First-principles data

| Compound | Space group | System | Method | Remark | Result | experiment |
|---|---|---|---|---|---|---|
| Rb3GaO3 | C2/m | - | r2SCAN | - | binding energy of a hydrogen-like donor 110.0 meV; orbital radius of a hydrogen-like donor 8.1 Å; static permittivity that screens a point charge 8.9 | - |
| ZrMoGe | Pnma | - | r2SCAN+rVV10 | - | elongation of the equilibrium shape 1.04; flatness of the equilibrium shape 1.01; share of the equilibrium shape on its main form of face 26.6 %; mean surface energy of the equilibrium shape 2.39 J/m²; formation energy of a 5 nm particle -0.342 eV per atom; sphericity of the equilibrium shape 0.95 | - |
| Ni2V2O7 | P2_1/c, monoclinic | neutral missing O atom | r2SCAN+U | - | change of the net moment by a vacancy 2 μB | - |
| Li2CaPt3 | P6/mmm, hexagonal | - | r2SCAN | - | formation energy -0.77 eV per atom | - |
| Sr3Zn2Sb4 | C2/m, monoclinic | - | r2SCAN | - | bulk modulus 40 GPa | - |
| Lu3Si4 | Immm, orthorhombic | - | r2SCAN | - | bulk modulus 102 GPa | - |
| Nd2Mo3O12 | C2/c, monoclinic | - | HSE06 | 4f levels left out | computed least direct gap 4.97 eV; computed band gap with spin-orbit coupling 4.97 eV | - |
| chalcopyrite AgInSe2 | - | - | HSE06+D3 | - | formation energy -0.48 eV per atom | formation enthalpy -241.8 kJ/mol |